Simulation summary

Formula & Case & Functional & Remark & Bader charge of the F atom in charge state +2 [e] \\
\hline
α-quartz GeO$_2$ & fluorine interstitial & r2SCAN meta-GGA & the guest may have taken a host atom's site & -0.74 \\